| Compound | Space group | System | Method | E_vac − E_CBM [eV] |
|---|---|---|---|---|
| Sr2OsH6(110) | Fm-3m | 10.7 Å film | AM05 | 1.3 |